Calculated properties

gaseous C2H2 (name: acetylene) was studied in binary-encounter-Bethe (BEB) theory on G0W0 levels//ωB97X-D3(BJ) (remark: not checked against measurements), where its electron-impact ionization rate coefficient (Maxwellian electrons, kT = 2 eV) equals 9.5e-17 m³/s, its electron-impact ionization rate coefficient (Maxwellian electrons, kT = 3 eV) equals 8.6e-16 m³/s, its electron-impact ionization rate coefficient (Maxwellian electrons, kT = 5 eV) equals 5.9e-15 m³/s and its electron-impact ionization rate coefficient (Maxwellian electrons, kT = 10 eV) equals 3.1e-14 m³/s.

gaseous WCl4(NH2) (name: amidotetrachlorotungsten) was studied in binary-encounter-Bethe (BEB) theory on G0W0 levels//ωB97X-D3(BJ) (remark: not checked against measurements), where its electron-impact ionization rate coefficient (Maxwellian electrons, kT = 2 eV) equals 5e-16 m³/s, its electron-impact ionization rate coefficient (Maxwellian electrons, kT = 3 eV) equals 4.4e-15 m³/s, its electron-impact ionization rate coefficient (Maxwellian electrons, kT = 5 eV) equals 3e-14 m³/s and its electron-impact ionization rate coefficient (Maxwellian electrons, kT = 10 eV) equals 1.6e-13 m³/s.

Within binary-encounter-Bethe (BEB) theory on G0W0 levels//ωB97X-D3(BJ), gaseous H2CN (name: methaniminyl radical) (remark: not checked against measurements) is found to have an electron-impact ionization rate coefficient (Maxwellian electrons, kT = 2 eV) of 5.3e-17 m³/s, an electron-impact ionization rate coefficient (Maxwellian electrons, kT = 3 eV) of 5.4e-16 m³/s, an electron-impact ionization rate coefficient (Maxwellian electrons, kT = 5 eV) of 4.3e-15 m³/s and an electron-impact ionization rate coefficient (Maxwellian electrons, kT = 10 eV) of 2.6e-14 m³/s.

gaseous CHF2CHF2 (name: 1,1,2,2-tetrafluoroethane) was studied in binary-encounter-Bethe (BEB) theory on G0W0 levels//ωB97X-D3(BJ) (remark: not checked against measurements), where its electron-impact ionization rate coefficient (Maxwellian electrons, kT = 2 eV) equals 2.1e-17 m³/s, its electron-impact ionization rate coefficient (Maxwellian electrons, kT = 3 eV) equals 3.5e-16 m³/s, its electron-impact ionization rate coefficient (Maxwellian electrons, kT = 5 eV) equals 4.1e-15 m³/s and its electron-impact ionization rate coefficient (Maxwellian electrons, kT = 10 eV) equals 3.4e-14 m³/s.

Within binary-encounter-Bethe (BEB) theory on G0W0 levels//ωB97X-D3(BJ), gaseous GaMe3(OMe2) (name: (dimethyl ether)trimethylgallium) (remark: not checked against measurements) is found to have an electron-impact ionization rate coefficient (Maxwellian electrons, kT = 2 eV) of 5.4e-16 m³/s, an electron-impact ionization rate coefficient (Maxwellian electrons, kT = 3 eV) of 4.3e-15 m³/s, an electron-impact ionization rate coefficient (Maxwellian electrons, kT = 5 eV) of 2.8e-14 m³/s and an electron-impact ionization rate coefficient (Maxwellian electrons, kT = 10 eV) of 1.5e-13 m³/s.

Within binary-encounter-Bethe (BEB) theory on Hartree-Fock orbitals with an ωB97M-V threshold, gaseous CoCl2(thf) (name: dichloro(tetrahydrofuran)cobalt) (remark: not checked against measurements) is found to have an electron-impact ionization rate coefficient (Maxwellian electrons, kT = 2 eV) of 3.3e-16 m³/s, an electron-impact ionization rate coefficient (Maxwellian electrons, kT = 3 eV) of 3.1e-15 m³/s, an electron-impact ionization rate coefficient (Maxwellian electrons, kT = 5 eV) of 2.2e-14 m³/s and an electron-impact ionization rate coefficient (Maxwellian electrons, kT = 10 eV) of 1.2e-13 m³/s.

gaseous MoF5(NiPr2) (name: (diisopropylamido)pentafluoromolybdenum) was studied in binary-encounter-Bethe (BEB) theory on Hartree-Fock orbitals with an ωB97M-V threshold (remark: not checked against measurements), where its electron-impact ionization rate coefficient (Maxwellian electrons, kT = 2 eV) equals 1.5e-16 m³/s, its electron-impact ionization rate coefficient (Maxwellian electrons, kT = 3 eV) equals 1.7e-15 m³/s, its electron-impact ionization rate coefficient (Maxwellian electrons, kT = 5 eV) equals 1.6e-14 m³/s and its electron-impact ionization rate coefficient (Maxwellian electrons, kT = 10 eV) equals 1.1e-13 m³/s.

Within binary-encounter-Bethe (BEB) theory on Hartree-Fock orbitals with an ωB97M-V threshold, gaseous TiH(iPr)3 (name: hydridotriisopropyltitanium) (remark: not checked against measurements) is found to have an electron-impact ionization rate coefficient (Maxwellian electrons, kT = 2 eV) of 7.5e-16 m³/s, an electron-impact ionization rate coefficient (Maxwellian electrons, kT = 3 eV) of 5.7e-15 m³/s, an electron-impact ionization rate coefficient (Maxwellian electrons, kT = 5 eV) of 3.6e-14 m³/s and an electron-impact ionization rate coefficient (Maxwellian electrons, kT = 10 eV) of 1.9e-13 m³/s.

Within binary-encounter-Bethe (BEB) theory on Hartree-Fock orbitals with an ωB97M-V threshold, gaseous NbCl5(OMe2) (name: pentachloro(dimethyl ether)niobium) (remark: not checked against measurements) is found to have an electron-impact ionization rate coefficient (Maxwellian electrons, kT = 2 eV) of 3.3e-16 m³/s, an electron-impact ionization rate coefficient (Maxwellian electrons, kT = 3 eV) of 3.5e-15 m³/s, an electron-impact ionization rate coefficient (Maxwellian electrons, kT = 5 eV) of 2.8e-14 m³/s and an electron-impact ionization rate coefficient (Maxwellian electrons, kT = 10 eV) of 1.6e-13 m³/s.

gaseous Hf(OiPr)4 (name: tetraisopropoxohafnium) was studied in binary-encounter-Bethe (BEB) theory on G0W0 levels//ωB97X-D3(BJ) (remark: not checked against measurements), where its electron-impact ionization rate coefficient (Maxwellian electrons, kT = 2 eV) equals 9.1e-16 m³/s, its electron-impact ionization rate coefficient (Maxwellian electrons, kT = 3 eV) equals 8.1e-15 m³/s, its electron-impact ionization rate coefficient (Maxwellian electrons, kT = 5 eV) equals 5.7e-14 m³/s and its electron-impact ionization rate coefficient (Maxwellian electrons, kT = 10 eV) equals 3.1e-13 m³/s.

gaseous ZnCl(acac) (name: (acetylacetonato)chlorozinc) was studied in binary-encounter-Bethe (BEB) theory on G0W0 levels//ωB97X-D3(BJ) (remark: not checked against measurements), where its electron-impact ionization rate coefficient (Maxwellian electrons, kT = 2 eV) equals 4.2e-16 m³/s, its electron-impact ionization rate coefficient (Maxwellian electrons, kT = 3 eV) equals 3.5e-15 m³/s, its electron-impact ionization rate coefficient (Maxwellian electrons, kT = 5 eV) equals 2.4e-14 m³/s and its electron-impact ionization rate coefficient (Maxwellian electrons, kT = 10 eV) equals 1.3e-13 m³/s.

Within binary-encounter-Bethe (BEB) theory on G0W0 levels//ωB97X-D3(BJ), gaseous RuHF3 (name: trifluorohydridoruthenium) (remark: not checked against measurements; a ground state's spin is unsure) is found to have an electron-impact ionization rate coefficient (Maxwellian electrons, kT = 2 eV) of 8.6e-17 m³/s, an electron-impact ionization rate coefficient (Maxwellian electrons, kT = 3 eV) of 9e-16 m³/s, an electron-impact ionization rate coefficient (Maxwellian electrons, kT = 5 eV) of 7.4e-15 m³/s and an electron-impact ionization rate coefficient (Maxwellian electrons, kT = 10 eV) of 4.7e-14 m³/s.

Within binary-encounter-Bethe (BEB) theory on G0W0 levels//ωB97X-D3(BJ), gaseous WF5 (name: tungsten pentafluoride) (remark: not checked against measurements) is found to have an electron-impact ionization rate coefficient (Maxwellian electrons, kT = 2 eV) of 6.7e-17 m³/s, an electron-impact ionization rate coefficient (Maxwellian electrons, kT = 3 eV) of 6.6e-16 m³/s, an electron-impact ionization rate coefficient (Maxwellian electrons, kT = 5 eV) of 5.9e-15 m³/s and an electron-impact ionization rate coefficient (Maxwellian electrons, kT = 10 eV) of 4.3e-14 m³/s.

Within binary-encounter-Bethe (BEB) theory on G0W0 levels//ωB97X-D3(BJ), gaseous BCl3(NH3) (name: amminetrichloroboron) (remark: not checked against measurements) is found to have an electron-impact ionization rate coefficient (Maxwellian electrons, kT = 2 eV) of 3.5e-16 m³/s, an electron-impact ionization rate coefficient (Maxwellian electrons, kT = 3 eV) of 3.2e-15 m³/s, an electron-impact ionization rate coefficient (Maxwellian electrons, kT = 5 eV) of 2.2e-14 m³/s and an electron-impact ionization rate coefficient (Maxwellian electrons, kT = 10 eV) of 1.1e-13 m³/s.

gaseous InF2 (name: indium difluoride) was studied in binary-encounter-Bethe (BEB) theory on G0W0 levels//ωB97X-D3(BJ) (remark: not checked against measurements), where its electron-impact ionization rate coefficient (Maxwellian electrons, kT = 2 eV) equals 7.5e-17 m³/s, its electron-impact ionization rate coefficient (Maxwellian electrons, kT = 3 eV) equals 7.4e-16 m³/s, its electron-impact ionization rate coefficient (Maxwellian electrons, kT = 5 eV) equals 5.7e-15 m³/s and its electron-impact ionization rate coefficient (Maxwellian electrons, kT = 10 eV) equals 3.4e-14 m³/s.

gaseous PBr2 (name: phosphorus dibromide) was studied in binary-encounter-Bethe (BEB) theory on G0W0 levels//ωB97X-D3(BJ) (remark: not checked against measurements), where its electron-impact ionization rate coefficient (Maxwellian electrons, kT = 2 eV) equals 4.8e-16 m³/s, its electron-impact ionization rate coefficient (Maxwellian electrons, kT = 3 eV) equals 3.7e-15 m³/s, its electron-impact ionization rate coefficient (Maxwellian electrons, kT = 5 eV) equals 2.2e-14 m³/s and its electron-impact ionization rate coefficient (Maxwellian electrons, kT = 10 eV) equals 1e-13 m³/s.